Computed values

Formula & Space group & System & Method & Remark & Result \\
\hline
tetragonal ZnTl$_2$SiP$_4$ & I$\bar{4}$2m & - & WC & - & lowest optical phonon at the zone centre (negative if imaginary) 52.82 cm⁻¹ \\
trigonal Ti$_3$S$_2$Se$_4$ & P$\bar{3}$m1 & on the lattice of Ge3S2Se4 & r2SCAN+rVV10 & - & mean distance to the nearest neighbour 2.518 Å; mean distance from the Ti site to its 6 nearest neighbours 2.518 Å \\
wurtzite gallium phosphide & - & -0.75% biaxial strain in the (11-20) plane & GFN1-xTB (tight binding) & - & energy relative to the unstrained cell 1.133 meV/atom; mean in-plane stress, positive in tension -1.085 GPa \\
tetragonal ThNBr (thorium nitride bromide) & P4/nmm & -1% biaxial strain in the (001) plane & PBEsol & doubtful: it relaxed to a cell whose proportions differ from the given one's by over 8% & energy relative to the unstrained cell 1.789 meV/atom; mean in-plane stress, positive in tension -1.379 GPa \\
rhombohedral Cd$_2$HgZnS$_4$ & R3m & - & PBEsol & - & elastic Debye temperature 219.5 K \\
TiHf & Pmma & - & PBEsol & - & density of states within about 0.2 eV of the Fermi level 1.095 states/eV per atom; mean Fermi velocity 2.654 10⁵ m/s; Drude plasma energy (mean over directions) 3.874 eV; resistivity times mean free path, ρλ (mean over directions) 12.58 10⁻¹⁶ Ω m² \\
rhombohedral Ga$_3$Al$_2$As$_2$Sb$_3$ & R3m & - & PBEsol & - & elastic constant C33 117.9 GPa; elastic constant C44 30.09 GPa; Poisson's ratio (Hill average) 0.256; Vickers hardness (empirical estimate) 5.190 GPa; longitudinal speed of sound in a polycrystal 4.609 km/s; transverse speed of sound in a polycrystal 2.639 km/s \\
NaBTiO4 & I-4 & - & r2SCAN & - & mean lattice thermal conductivity at 300 K 2.837 W/(m K); lattice thermal conductivity across the c axis at 300 K 3.210 W/(m K); lattice thermal conductivity along the c axis at 300 K 2.089 W/(m K); mean lattice thermal conductivity at 300 K with a single isotope of each element 2.832 W/(m K) \\
tetragonal LaY$_3$O & P4/mmm & - & MACE-MPA-0 (machine-learned potential) & - & volume 26 Å³/atom \\
Ba2Ta2O7 & Imma & +2.4% shear strain between [001] and [010] & GW (G₀W₀@HSE06) & - & calculated band gap 4.9 eV \\
orthorhombic CaPtPb$_2$O$_6$ & Cmmm & +3% uniaxial strain along [100] & PBEsol & without LO-TO splitting & highest zone-center phonon 594 cm-1 \\
MgZrZn & P4/nmm & +1.2% biaxial strain in the (001) plane & r2SCAN & - & strain normal to the (001) plane -1.332 % \\
orthorhombic IBr (iodine monobromide) & Cmcm & on the lattice of ICl & optB88-vdW & doubtful: it relaxed to a cell whose proportions differ from the given one's by over 8% & lowest optical phonon at the zone centre (negative if imaginary) 41.19 cm⁻¹ \\
hexagonal Pd$_2$Cu$_3$In$_3$ & P$\bar{6}$2m & on the lattice of Pd2Au3In3 & PBEsol & - & density of states within about 0.2 eV of the Fermi level 0.231 states/eV per atom \\
rhombohedral Ca$_2$Pt$_3$Si & R$\bar{3}$m & - & PET-MAD-S 1.6 (machine-learned potential) & - & formation energy -1.1 eV/atom \\
triclinic Ga$_6$N$_2$P$_2$SbAs & P1 & - & PET-MAD-S 1.6 (machine-learned potential) & - & formation energy -0.3 eV/atom \\
tetragonal KAgH$_2$F$_4$ & I422 & - & mBJ & - & electron effective mass 0.75 m_e \\
monoclinic RbCsI$_2$O$_6$ & Pm & - & r2SCAN & - & bulk modulus 24 GPa \\
orthorhombic In$_3$P$_2$As & Imm2 & - & PET-MAD-S 1.6 (machine-learned potential) & - & lowest optical phonon at the zone centre (negative if imaginary) 60.38 cm⁻¹ \\
tetragonal CuGaSiSe$_4$ & I$\bar{4}$ & - & PET-OMAD-S (machine-learned potential) & - & formation energy -0.4 eV/atom \\
monoclinic Cu$_2$ZnSiSSe$_3$ & Cm & -0.8% biaxial strain in the (001) plane & PBE0 & - & calculated smallest direct gap 2.513 eV; energy relative to the unstrained cell 0.760 meV/atom; mean in-plane stress, positive in tension -0.744 GPa \\
cubic CsVN$_2$ & Fd$\bar{3}$m & - & PBEsol & - & volume 18 Å³/atom \\
tetragonal Pt$_5$InP & P4/mmm & - & LDA & - & density of states within about 0.2 eV of the Fermi level 0.173 states/eV per atom \\
tetragonal BaScGeF & P4/nmm & - & r2SCAN & - & lattice constant a 4.669 Å; lattice constant c 9.300 Å; density 4.487 g/cm³; mean distance to the nearest neighbour 2.703 Å; shortest distance from F to its first shell of neighbours 2.686 Å; longest distance from F to its first shell of neighbours 2.686 Å \\